{"compound": "SiCl2", "space_group": "Pnma", "method": "r²SCAN+rVV10", "volumetric mass density [g cm⁻³]": 1.94, "decomposition energy (negative if stable) [meV/atom]": 83, "cohesive energy Ec [eV/atom]": 3.65}
{"compound": "rhombohedral MnMgI4", "space_group": "R-3m", "method": "r²SCAN+rVV10", "volumetric mass density [g cm⁻³]": 4.80, "decomposition energy (negative if stable) [meV/atom]": 0, "cohesive energy Ec [eV/atom]": 2.87}
{"compound": "orthorhombic BeNaKI4", "space_group": "Pnma", "method": "r²SCAN+rVV10", "volumetric mass density [g cm⁻³]": 3.63, "decomposition energy (negative if stable) [meV/atom]": 22, "cohesive energy Ec [eV/atom]": 2.85}
{"compound": "MgCu2-type lanthanum dialuminide", "method": "r2SCAN", "volumetric mass density [g cm⁻³]": 4.76, "decomposition energy (negative if stable) [meV/atom]": -65, "cohesive energy Ec [eV/atom]": 4.25, "D(EF) [per eV per atom]": 0.62, "experimental value": "density = 4.74 g/cm³ (X-ray density)"}
{"compound": "tetragonal Au2Pd", "space_group": "I4/mmm", "method": "r2SCAN", "volumetric mass density [g cm⁻³]": 16.67, "decomposition energy (negative if stable) [meV/atom]": 16, "cohesive energy Ec [eV/atom]": 3.74, "D(EF) [per eV per atom]": 0.37}
{"compound": "orthorhombic WTiS5", "space_group": "Pmn2_1", "method": "r²SCAN+rVV10", "volumetric mass density [g cm⁻³]": 4.91, "cohesive energy Ec [eV/atom]": 5.12}
{"compound": "spinel zinc aluminum sulfide", "method": "r2SCAN", "volumetric mass density [g cm⁻³]": 3.27, "decomposition energy (negative if stable) [meV/atom]": -27, "cohesive energy Ec [eV/atom]": 4.13, "experimental value": "density = 3.3 g/cm³ (spinel, experimental density)"}
{"compound": "cubic CsAlO2 (caesium aluminate)", "space_group": "Fd-3m", "method": "r2SCAN", "volumetric mass density [g cm⁻³]": 4.75, "decomposition energy (negative if stable) [meV/atom]": -162, "cohesive energy Ec [eV/atom]": 5.26}
{"compound": "MgPd4Al2Si", "space_group": "P4/mmm", "method": "r2SCAN", "volumetric mass density [g cm⁻³]": 7.73, "decomposition energy (negative if stable) [meV/atom]": 61, "cohesive energy Ec [eV/atom]": 4.49, "D(EF) [per eV per atom]": 0.31}
{"compound": "trigonal K2TeO3 (potassium tellurate(IV))", "space_group": "P-3", "method": "r2SCAN", "volumetric mass density [g cm⁻³]": 3.49, "decomposition energy (negative if stable) [meV/atom]": -104, "cohesive energy Ec [eV/atom]": 3.72}
{"compound": "gamma-chromium(III) oxyhydroxide", "space_group": "Cmc2_1", "method": "r²SCAN+rVV10", "volumetric mass density [g cm⁻³]": 4.05, "decomposition energy (negative if stable) [meV/atom]": 21, "cohesive energy Ec [eV/atom]": 4.91, "experimental value": "CrO(OH) (bracewellite, Pnma): density = 4.286 g/cm³ (X-ray density)"}
{"compound": "monoclinic CdK2SiTe4", "space_group": "C2", "method": "r²SCAN+rVV10", "volumetric mass density [g cm⁻³]": 4.22, "decomposition energy (negative if stable) [meV/atom]": 47, "cohesive energy Ec [eV/atom]": 2.95}